barium silver scandium telluride (BaAgScTe3) [Cmcm], temperature: 600, bands: hse06, carriers: electrons, doping: 19 by perturbation theory (r2SCAN) => electronic contribution to the dielectric constant as entered in AMSET 9.1